Computed values

extra In atom at an interstitial site near the amorphous Al₂O₃/amorphous InGaZn₄O₇ interface (4.6 Å into the amorphous Al2O3 from interface 1, bonded to 5 O at charge +3, bonded to 1 Al + 3 O at charge +1) was studied in r²SCAN (remark: one site in one model; shallow levels aren't counted; includes a wider rearrangement of the stack), where its stable charge across the gap of amorphous InGaZn4O7 equals 3 e.